First-principles data

Sc2MnSe4 (I41/amd, #141), Mn-site Zn, 1-in-4 replacement
functional: LDA
remark: doubtful: it includes the strain energy of another functional's geometry
substitution energy: -0.92 eV

TiMo4 (Fmmm, #69), (010) slab, 9.0 Å thick
functional: GGA-PBE
density of states within about 0.2 eV of the Fermi energy: 1.013 states/eV per atom

BaNCSCl (P21/m), (010) surface, 9.3 Å film
functional: PBEsol+D3
remark: doubtful: it includes the strain energy of another functional's geometry
surface energy per unit area: 0.37 J/m^2

Zr2HfNbO8 (I-42m, #121)
functional: SevenNet-0 (machine-learned potential)
volume: 11.5 A^3/atom